Compound  Case  Theory  Remark  In 3d5/2 chemical shift referenced to the substrate's own In 3d5/2 line [eV]  Initial-state contribution to the In 3d5/2 core-level shift relative to the substrate peak [eV]  In 3d5/2 final-state shift vs. the substrate line [eV]
hydroxylated bixbyite In2O3(111), with 3.4 bridging OH per nm²  surface In atom (bonded to 5 O, and to Cl of the adsorbate; 1.3 Å below the adsorbate-free surface's top heavy atom) beside reacted HfCl4 (split into Cl3Hf (on In and O) and Cl (on In)), coverage 0.56 per nm²  r2SCAN ΔSCF on r2SCAN+rVV10 geometries  its lab check passed, but had no case like this; other products may be lower  0.48  0.48  0.00